- monoclinic Hg₂MoO₄ [C2/c]: r2SCAN calculated Kane parameter Ep for the transition across the lowest direct bandgap 1.74 eV
- hexagonal WSe₂ [P6̄m2]: r2SCAN calculated Kane parameter Ep for the transition across the lowest direct bandgap 3.52 eV
- monoclinic Si₂As₁₁ [P2/m], gap: HSE06, wavelength: 589, thickness: 500: r2SCAN calculated Kane parameter Ep for the transition across the lowest direct bandgap 0.38 eV
- rhombohedral InS [R3̄m]: r2SCAN+rVV10 calculated Kane parameter Ep for the transition across the lowest direct bandgap 2.69 eV
- ZrTi3O8 [P2/c], gap: HSE06, wavelength: 589, thickness: 500: r2SCAN calculated Kane parameter Ep for the transition across the lowest direct bandgap 0.00 eV
- CaYCrTcO6 [P21]: r2SCAN+U calculated Kane parameter Ep for the transition across the lowest direct bandgap 0.03 eV, calculated absorption onset offset E_onset − Eg 0.89 eV, Δn at 589 nm 0.074, index of refraction n for 589 nm light 2.62
- orthorhombic Ga₆Se₅S₄ [Pmmn]: r2SCAN calculated Kane parameter Ep for the transition across the lowest direct bandgap 0.18 eV
- orthorhombic AlSbO₄ [Cmmm], gap: G0W0, wavelength: 589, thickness: 500: r2SCAN calculated Kane parameter Ep for the transition across the lowest direct bandgap 0.00 eV